Simulation summary

* Cs3LaV2O8 (P2_1/m): r²SCAN calculated E_CBM − E_VBM over the mesh k-points only (may exceed the true Eg, taken as 0 if below 0.1 eV) 3.82 eV
* Ba3CoRuO6 (C2/c): r²SCAN calculated E_CBM − E_VBM over the mesh k-points only (may exceed the true Eg, taken as 0 if below 0.1 eV) 0.73 eV
* Co3In4Ga3 (Im-3m): GGA-PBE calculated E_CBM − E_VBM over the mesh k-points only (may exceed the true Eg, taken as 0 if below 0.1 eV) 0.00 eV
* NaCrMo2O8 (C2/c): r²SCAN calculated E_CBM − E_VBM over the mesh k-points only (may exceed the true Eg, taken as 0 if below 0.1 eV) 1.79 eV
* TmNi6Te6Se2 (R-3): GGA-PBE (remark: 4f levels left out) calculated E_CBM − E_VBM over the mesh k-points only (may exceed the true Eg, taken as 0 if below 0.1 eV) 0.00 eV
* EuSrGd4O8 (Pmc2_1): PBE+U calculated E_CBM − E_VBM over the mesh k-points only (may exceed the true Eg, taken as 0 if below 0.1 eV) 1.64 eV
* Co3Sb4O6F6 (I-43m): r²SCAN calculated E_CBM − E_VBM over the mesh k-points only (may exceed the true Eg, taken as 0 if below 0.1 eV) 0.00 eV
* Cs2CrGe3O9 (P-1): r²SCAN calculated E_CBM − E_VBM over the mesh k-points only (may exceed the true Eg, taken as 0 if below 0.1 eV) 0.46 eV
* Ba2CrP2O9 (P2_1/m): PBE+U calculated E_CBM − E_VBM over the mesh k-points only (may exceed the true Eg, taken as 0 if below 0.1 eV) 0.36 eV
* Li2MnN2O8 (P4bm): PBE+U calculated E_CBM − E_VBM over the mesh k-points only (may exceed the true Eg, taken as 0 if below 0.1 eV) 0.14 eV
* Ho2Mn2In (C2/c): GGA-PBE (remark: 4f levels left out) calculated E_CBM − E_VBM over the mesh k-points only (may exceed the true Eg, taken as 0 if below 0.1 eV) 0.00 eV
* Zr3Mn3Ge2Si (P-62m): GGA-PBE calculated E_CBM − E_VBM over the mesh k-points only (may exceed the true Eg, taken as 0 if below 0.1 eV) 0.00 eV
* Cs2Fe2O3 (I213): r²SCAN calculated E_CBM − E_VBM over the mesh k-points only (may exceed the true Eg, taken as 0 if below 0.1 eV) 1.79 eV
* LiBVO4 (Pnma): r²SCAN calculated E_CBM − E_VBM over the mesh k-points only (may exceed the true Eg, taken as 0 if below 0.1 eV) 1.66 eV
* Fe3CoP4O16 (Pm): r²SCAN calculated E_CBM − E_VBM over the mesh k-points only (may exceed the true Eg, taken as 0 if below 0.1 eV) 0.90 eV
* Ca3Ti2VO9 (Cmcm): PBE+U calculated E_CBM − E_VBM over the mesh k-points only (may exceed the true Eg, taken as 0 if below 0.1 eV) 1.31 eV
* Ca8MnSi2O14 (C2): r²SCAN calculated E_CBM − E_VBM over the mesh k-points only (may exceed the true Eg, taken as 0 if below 0.1 eV) 2.62 eV
* Mg2Co2ZnO5 (P1): PBE+U calculated E_CBM − E_VBM over the mesh k-points only (may exceed the true Eg, taken as 0 if below 0.1 eV) 2.25 eV
* GdPtAu3B (P6/mmm): PBE+U calculated E_CBM − E_VBM over the mesh k-points only (may exceed the true Eg, taken as 0 if below 0.1 eV) 0.00 eV
* YCo3B4O12 (R32): PBE+U calculated E_CBM − E_VBM over the mesh k-points only (may exceed the true Eg, taken as 0 if below 0.1 eV) 1.98 eV
* DyCo6Ge6 (P6/mmm): GGA-PBE (remark: 4f levels left out) calculated E_CBM − E_VBM over the mesh k-points only (may exceed the true Eg, taken as 0 if below 0.1 eV) 0.00 eV
* PrMn4Fe3O12 (Im-3): r²SCAN (remark: 4f levels left out) calculated E_CBM − E_VBM over the mesh k-points only (may exceed the true Eg, taken as 0 if below 0.1 eV) 0.00 eV
* RbCoTiF7 (Cmcm): PBE+U calculated E_CBM − E_VBM over the mesh k-points only (may exceed the true Eg, taken as 0 if below 0.1 eV) 2.56 eV
* V4Mn3AgO12 (C2/m): PBE+U calculated E_CBM − E_VBM over the mesh k-points only (may exceed the true Eg, taken as 0 if below 0.1 eV) 0.33 eV